r2SCAN predicts that LaScS₂ [#160] (fixed LaYS₂ cell) (remark: doubtful) has a bulk resistivity at room temperature of 53 micro-ohm cm.
r2SCAN predicts that MoRh₂Al [#123] (remark: doubtful) has a bulk resistivity at room temperature of 9 micro-ohm cm.